{"formula": "non-crystalline In–Ga–Zn oxide with [In]:[Ga]:[Zn] = 1:2:1", "case": "O atom (bonded to 1 In and 2 Ga at 1.81 to 2.18 Å), defect-free, melt-quenched sample 6", "xc": "LAK on r2SCAN geometries", "remark": "such values missed their lab check; a learned potential made the glass", "¹⁷O C_Q [MHz]": 4.46}
{"formula": "the gas-phase dissociation PtCl2(cod) → PtCl(cod) + Cl", "case": "cod: 1,5-cyclooctadiene", "xc": "ωB97M-V//ωB97X-D3(BJ)", "remark": "not checked against measurements", "energy required to break the bond at T = 0 K [eV]": 3.63}
{"formula": "surface reaction CH3C(CH)(O)O_ads → CH3C(C)(O)O_ads + H_ads on single-crystal Ir(100)", "xc": "RPBE//rev-vdW-DF2", "intrinsic activation energy of the surface step, from the adsorbed reactant [eV]": 0.71}
{"formula": "zinc-blende boron nitride", "case": "Ca at the B position", "xc": "r²SCAN", "remark": "this charge state isn't settled", "shortest Ca–N bond length, q = +2 [Å]": 1.97, "distance of the Ca atom from the lattice site, charge +2 [Å]": 0.04, "shortest Ca–N bond length, q = +1 [Å]": 1.96, "distance of the Ca atom from the lattice site, charge +1 [Å]": 0.13}
{"formula": "NiSi2(s) formation via Ni(CH2CHCH2)2(g) + 14/15 Si3H8(g) → NiSi2(s) + 4/5 SiH3CH2CHCH2(g) + 9/5 C2H4(g) + 29/15 H2(g)", "xc": "ωB97M-V with measured sublimation enthalpies and rev-vdW-DF2's formation energy of the solid", "remark": "this method missed its lab check", "298 K reaction enthalpy [eV]": -3.05}
{"formula": "missing O atom with N added, near the boundary of amorphous Al2O3 on amorphous InGa3Zn2O8", "case": "within non-crystalline InGa3Zn2O8, 0.8 Å from interface no. 2", "xc": "HSE", "remark": "one site in one model; shallow levels aren't counted; the passivant doesn't stay bonded at the defect; includes a wider rearrangement of the stack; a more oxidized form may be more stable", "energetically favored charge state with the Fermi level at the top of the valence band of amorphous InGa3Zn2O8 [e]": 5}
{"formula": "alpha-aluminum(III) oxide", "case": "C at the O position next to Hf at the Al position, charge 0, spin 1/2, about C1 symmetry, nucleus: Al with 5 O at 1.83 to 2.09 Å and 1 C at 1.94 Å, 1.94 Å from the atom with the most spin", "xc": "PBEsol on HSE06 geometries", "remark": "the isotropic part lacks core polarization", "²⁷Al isotropic hyperfine coupling constant [MHz]": -23.1, "²⁷Al anisotropic hyperfine constant b (A∥ = a + 2b) [MHz]": 2.35}
{"formula": "m-zirconium(IV) oxide", "case": "N at an interstitial site, M_tot = 0 μ_B at q = +1, M_tot = 1 μ_B at q = 0, metastable state at q = +1", "xc": "DD-r2SCAN", "remark": "a lower electronic state was found; one charge is never the lowest (negative U); such values missed their lab check", "vertical defect-to-conduction-band transition energy, initial charge 0 [eV]": 5.43}
{"formula": "hexagonal lanthanum sesquioxide", "case": "N at the O position next to a La monovacancy, charge +1, at a 4-fold site of O, C1 symmetry, local vibrational mode: the highest of 3", "xc": "r²SCAN", "remark": "its lab check passed, but had no case like this", "isotopic shift in harmonic frequency on replacing the defect's ¹⁴N with ¹⁵N [1/cm]": -19.7}
{"formula": "zincite (zinc monoxide)", "case": "Cu at the Zn position next to an O monovacancy, charge 0, spin 1/2, about Cs symmetry, nucleus: Cu with 3 O at 1.91 to 1.95 Å, part of the defect and with the most spin", "xc": "HSE", "remark": "this charge is never the stable one", "integrated spin magnetization in the atom's Voronoi volume [electrons]": 0.776, "s contribution to the site's PAW-sphere spin magnetisation [electrons]": 0.005, "net p-electron spin within the atom's projector augmented-wave sphere [electrons]": 0.010, "d-orbital spin population in the atom's PAW sphere [electrons]": 0.744}
{"formula": "reaction H2* → 2 H* on Al-terminated Al3Ti(110) precovered with 8.6 CH3 per nm²", "case": "A = 1.4 nm²", "xc": "rev-vdW-DF2", "remark": "not checked against measurements; the surface itself rearranges; the layer rearranges into a lower form than its reference; the layer has a lower arrangement that the search missed; the layer is metastable", "reaction energy for separately adsorbed reactants and products [eV]": -0.51}
{"formula": "a-InGaZnO4 surface at a coverage of 6.9 OH/nm²", "case": "band of the Al-Cl stretch of Cl bonded to Al (mixed with the Zn-O stretch of O bonded to Al and two Zn; one mode per cell) at the reacting site after the step O-H* + O-AlCl2* → (O)2AlCl* + HCl (earlier: AlCl3 monomer binds at O-H and loses Cl as HCl), simulation cell of 1.2 nm²", "xc": "GGA-PBEsol", "remark": "such values missed their lab check in r2SCAN+rVV10; one small patch, and a learned potential made the glass; other bonds also changed, which the equation doesn't show; the product may have lower forms; less sure, as it couples to atoms that were held", "harmonic wavenumber [1/cm]": 428}
{"formula": "H-passivated Si(110) with a single H on every outermost Si atom", "case": "reaction Si-H* + AlMe3 → Si-AlMe2* + CH4 (ligand exchange on a hydrogen-ended surface), simulation cell of area 1.25 nm²", "xc": "rev-vdW-DF2//r2SCAN+rVV10", "remark": "not checked against measurements", "adsorption energy prior to reaction (negative values indicate binding) [eV]": -0.47, "overall reaction energy ΔE (isolated reactants → isolated products) [eV]": -0.67, "E(adsorbed products before desorption) − E(separated reactants) [eV]": -0.83, "desorption energy of the gas-phase product [eV]": 0.15}
{"formula": "(3 2 0)-oriented elemental rhodium surface", "sg": "Fm-3m", "case": "miscut from (110), without reconstruction", "lab value": "Rh (fcc, Fm-3m): work function = 4.98 eV (298 K)", "xc": "RPBE on rescaled PBEsol geometries", "remark": "not checked against measurements", "work function [eV]": 4.39}
{"formula": "Ti substituting for Se in free-standing monolayer InSe", "xc": "rev-vdW-DF2", "remark": "the same atoms are lower as another defect; not checked against measurements", "neutral defect formation energy, μ_Ti from hcp Ti, μ_Se from solid Se [eV]": 3.78}
{"formula": "first transition state in the aqueous cleavage of the In-O bond of In(OH)2(H2O)-OSn(OH)3 (a cluster model of an oxide of In, Ga, Zn or Sn, such as IGZO or ITO) by H3PO4", "case": "3 further explicit waters, etchant at 1 mol/L, a path on which the metal first binds the new group; at this point: In-O forms", "xc": "ωB97M-V/SMD//B3LYP-D4", "Wiberg bond order (WBO) of the indium–oxygen bond to the leaving group": 0.41, "Wiberg bond order (WBO) of the forming indium–oxygen bond": 0.10}
{"formula": "rutile germanium(IV) oxide", "case": "Cr at the Ge position, μ_tot(q = 0) = 2 μB, μ_tot(q = -1) = 3 μB", "xc": "DD-r2SCAN", "trap level E_t − E_v (0/-) [eV]": 1.74, "trap depth E_c − E_t (0/-) [eV]": 3.26}
{"formula": "the aqueous cleavage of the Ge-Ge bond of Ge(GeH3)2(OH)-GeH3 (a cluster model of germanium) by HF2⁻ with NH4⁺", "case": "3 further explicit waters, etchant at 1 mol/L, its parts already together, direct path with no adduct", "xc": "r2SCAN-D4/SMD//B3LYP-D4", "remark": "this method missed its lab check; ωB97M-V's barriers for Ge and SiGe are far above those from measured etch rates", "Gibbs free energy of activation ΔG‡ at 25 °C for the greatest climb from the reactants or any previously reached minimum [kJ mol⁻¹]": 126.1, "log10(k_Eyring/s⁻¹) per bond at 25 °C with 1 mol/L pre-associated etchant": -9.3}
{"formula": "N2O adsorbed on Ru(0001) precovered with 2.9 tmm per nm²", "case": "1.02 nm² cell, tmm: trimethylenemethane", "xc": "optB88-vdW//rev-vdW-DF2", "remark": "the same calculation in rev-vdW-DF2 missed its lab check on clean surfaces", "surface binding energy of the adsorbate, E_b (negative if bound) [eV]": -1.05}
{"formula": "sublimation 1/4 Zn4(C5H9O2)4(Et)4(s) → ZnC7H14O2(g) (C5H9O2 has SMILES [O-]CC1CCCO1)", "case": "I41/a molecular crystal with 2 formula units in the primitive unit cell", "xc": "PBE0-D4//rev-vdW-DF2", "remark": "the same calculation in rev-vdW-DF2 missed its lab check on differences between like compounds", "electronic sublimation energy (no vibrational corrections) [kJ mol⁻¹]": 136.1, "enthalpy of sublimation at 298 K [kJ mol⁻¹]": 133.1}
{"formula": "a-InZnO (In:Zn = 1:5)", "case": "O atom (bonded to 4 Zn; 2.76 Å from the defect) at an O vacancy with one H 3.5 Å away (charge -1; as H on metal; the missing O was bonded to 1 In and 3 Zn; the metals nearest to the vacant site are In at 1.6 Å, Zn at 1.9 Å, Zn at 2.6 Å, Zn at 2.6 Å and Zn at 3.0 Å)", "xc": "HSE06 on r2SCAN geometries", "remark": "such values missed their lab check; a learned potential made the glass; metals trap two of the electrons, and in HSE06 such forms are almost never as stable as charge +1; includes a lasting rearrangement of the glass", "¹⁷O C_Q [MHz]": 1.93}
{"formula": "a-InGaO (In:Ga = 2:1)", "case": "O atom (bonded to 2 In and 1 Ga; 3.14 Å from the defect) at an O vacancy (charge +2; the missing O was bonded to 3 In; nearest metals In at 2.2 Å, In at 2.3 Å, In at 2.5 Å, In at 3.4 Å and In at 3.4 Å)", "xc": "HSE06 on r2SCAN geometries", "remark": "such values missed their lab check; a learned potential made the glass", "¹⁷O C_Q [MHz]": 6.01}
{"formula": "interstitial Ga in amorphous W2C", "case": "largest interstitial voids as initial sites, relaxed, arithmetic mean over sites", "xc": "RPBE on r2SCAN geometries", "remark": "the same calculation in r2SCAN missed its lab check; a learned potential made the glass; other atoms move most in some hops; single hops understate the barrier to diffusion", "min E_m (single hop) [eV]": 2.22}
{"formula": "oxygen vacancy with 2 incorporated fluorine atoms near the interface of amorphous ZrO2 on amorphous SiO2", "case": "within non-crystalline ZrO2, 1.2 Å from interface no. 1", "xc": "HISS", "remark": "one site in one model; the defect moves or rebonds away from this site; a lower structure may be missing; not checked against measurements", "binding energy against dissociation into 2 free F atoms (positive = bound), at E_F = E_V of amorphous ZrO2 [eV]": 2.13, "E_B (positive = exothermic binding) from 2 atomic F, midgap E_F in a-ZrO2 [eV]": 7.98}